DFT results

* gaseous nBu, name: butyl radical: ωB97X-D3(BJ) C-C bond length (min.) 1.491 Å, length of the longest carbon–carbon bond 1.531 Å, shortest C–H bond length 1.094 Å, length of the longest C–H bond 1.112 Å